r²SCAN run on GaMg4Sn, (101)-oriented film, roughly 11 Å in thickness, a {111} face of the cubic parent, outermost magnesium substituted with cadmium finished: WF = 4.36 eV
r2SCAN+SOC run on Cu2LaSbSn(110) surface (space group #129), thickness t = 6.6 Å (remark: doubtful: the cells may differ in a second way, such as a distortion that only some of them made, so their differences needn't come from the stated change) finished: WF = 4.10 eV
PBEsol run on ordered W0.625Mo0.375(10-10) surface (space group #155), thickness t = 8.2 Å finished: WF = 4.52 eV
PBEsol run on CuSr2, (110)-oriented film, ≈8-Å-thick layer finished: WF = 2.61 eV
r²SCAN run on Ag3O4 (trisilver tetroxide) (space group #14), (010) face, thickness t = 13.8 Å finished: WF = 6.21 eV
rev-vdW-DF2 run on Ir2LaSbSn(100) surface (space group #129), thickness t = 8.8 Å finished: WF = 4.19 eV
r²SCAN run on GeRu2Ti, (110)-oriented film, ≈8-Å-thick layer finished: WF = 4.33 eV
LDA run on Al2GaHf3NiPd2(010) surface (space group #38), thickness t = 18.2 Å finished: WF = 4.32 eV
r²SCAN run on PtAuGa2, (110) film, about 9 Å thick (on the ordered crystal's own axes) finished: WF = 4.28 eV
rMS-RPBEl run on Pt7Cu4 (space group P-1), (010) surface, 9.2 Å film finished: WF = 4.95 eV
PBEsol run on La6O2Sn3(101) surface (space group #139), thickness t = 4.8 Å finished: WF = 2.35 eV
LDA run on IrTi3(010) surface (space group #71), thickness t = 8.8 Å finished: WF = 3.98 eV
HSE06 run on Bi2Ti(101) surface (space group #140), thickness t = 6.7 Å finished: WF = 4.16 eV
r²SCAN run on AlGa2Ni3(10-10) surface (space group #164), thickness t = 10.5 Å finished: WF = 4.77 eV
HSE06 run on Ni5As (space group C2/m), (110) surface, 4.1 Å film finished: WF = 4.87 eV
HSE06 run on Mo4Ti(0001) surface (space group #166), thickness t = 13.6 Å finished: WF = 3.95 eV
r2SCAN+SOC run on BaPtAl2 (space group Cmcm), (001) surface, 14.6 Å film finished: WF = 3.35 eV
r²SCAN run on Ca4Sr3, (101)-oriented film, roughly 9 Å in thickness, a {710} face of the cubic parent, outermost calcium substituted with barium finished: WF = 2.41 eV
HSEsol run on RuTa(110) surface (space group #65), thickness t = 9.0 Å finished: WF = 4.64 eV
r²SCAN run on CaMg3Zn(010) surface (space group #11), thickness t = 6.4 Å finished: WF = 3.28 eV
PBEsol run on PrMn2Ge2 (space group I4/mmm), (100) surface, 3.9 Å film finished: WF = 4.04 eV
HSE12 run on Ti3Ru2 (space group P4/mmm), (110) surface, 6.5 Å film finished: WF = 4.48 eV
BEEF-vdW run on ReS4Zr (space group #12), two-dimensional structure, 1-layer slab finished: WF = 5.96 eV
r2SCAN+SOC run on Ga2PdRu(110) surface (space group #225), thickness t = 8.5 Å finished: WF = 4.82 eV